According to rev-vdW-DF2//r²SCAN+rVV10, SiCl4 on fluorinated m-HfO2(001) (7.6 bridging F/nm²) (intact molecule, surface coverage 0.95 nm^-2) (remark: not checked against measurements; one of several forms of this termination; the surface is metastable, as it has a lower form; at best metastable, as a reacted form is lower in r2SCAN+rVV10) has an adsorption energy (negative if bound) of -0.43 eV.